{"formula": "B1 MgO", "case": "Os-on-Mg substitution (OsMg), charge -1, spin 1/2, about D4h symmetry, nucleus: Mg with 6 O at 1.90 to 2.13 Å, 4.33 Å from the atom with the most spin, mean of 2 alike", "xc": "PBEsol on HSE06 geometries", "remark": "the isotropic part lacks core polarization", "isotropic hyperfine constant a(²⁵Mg) [MHz]": -14.5, "²⁵Mg axial hyperfine parameter b (A∥ = a + 2b) [MHz]": -0.48}